Simulation summary

formula; space group; case; method; remark; result
Pb₁₀S₉Se; C2/m, no. 12; neutral S vacancy (V_S) (site 3 of 5), 40-atom supercell, referenced to the pure elements; HSE06 hybrid DFT; -; formation enthalpy 2.34 eV
Cs₂LiSb; Cmcm, no. 63; -; DFT (PBEsol); doubtful; ε(0) 12.0
MnCo₃Ga₄; P4/mmm, no. 123; (110) face, 3.9 Å thin film; PET-OMat-S (machine-learned potential); -; surface energy 1.41 J/m2
MnAu₂Zn; Fm3̄m, no. 225; -; DFT (PBEsol); -; volume per atom 15.4 Å³/atom
Ca2Pd4InSb3; P-4m2; neutral In-on-Pd antisite (site 3 of 3), 30-atom cell; BEEF-vdW; -; N(E) within ~0.4 eV of E_F 0.458 states/eV per atom
AsP; P2/m; sheet, 2 layers; rVV10; -; cleaving energy 0.45 J/m2
Ni₅AlSe₂; I4/mmm, no. 139; free-standing 2D crystal, 1-layer slab; vdW-DF3-opt1; -; cleaving energy 0.39 J/m2
La₅SiTe₄; I4/m, no. 87; -; HSE06 hybrid DFT; -; N(E) within ~0.4 eV of E_F 0.443 states/eV per atom